MgZn5S5Se (space group R3m, #160) was studied in DFT-HSE06, where its calculated widest gap near the Fermi level equals 2.705 eV and its calculated gap between filled and empty levels equals 2.705 eV. Within r2SCAN0, a neutral Se vacancy (next to 3 Cd and 1 Mg) in Mg3Cd4S4Se3 (space group P1) (28-atom cell) is found to have a calculated widest gap near the Fermi level of 2.886 eV and a calculated gap between filled and empty levels of 2.886 eV. Within HISS, Sb-site As in KBi2SbO6 (space group R3, #146) (1-in-4 replacement) (remark: doubtful: the cells may differ in a second way, such as a distortion that only some of them made, so their differences needn't come from the stated change) is found to have a calculated widest gap near the Fermi level of 4.877 eV and a calculated gap between filled and empty levels of 4.877 eV. Within DFT-HSE06, Ti-site Sc (site 1 of 2) in hexagonal BTO (1-in-6 replacement) (remark: doubtful: the cell's symmetry or starting geometry may have kept it from a lower structure) is found to have a calculated widest gap near the Fermi level of 3.144 eV and a calculated gap between filled and empty levels of 0.000 eV. As measured, BaTiO3 (P4mm) has a band gap of 3.3 eV (n-type). Ga5AlN6 (space group Pmm2, #25) was studied in DD-r2SCANH, where its calculated widest gap near the Fermi level equals 3.887 eV and its calculated gap between filled and empty levels equals 3.887 eV. A neutral Hg-on-Te antisite (3-fold site) in Cd2HgTe3 (space group C2) (24-atom cell) was studied in HSE12s, where its calculated widest gap near the Fermi level equals 0.663 eV and its calculated gap between filled and empty levels equals 0.663 eV. aluminum nitride (AlN) (space group F-43m, #216) was studied in DD-RSH-CAM, where its calculated widest gap near the Fermi level equals 5.598 eV and its calculated gap between filled and empty levels equals 5.598 eV. As measured, AlN (F-43m) has a band gap of 5.34 eV (zincblende). Within DD-r2SCANH, Ag2VPO6 (space group C2/m) is found to have a calculated widest gap near the Fermi level of 3.333 eV and a calculated gap between filled and empty levels of 3.333 eV.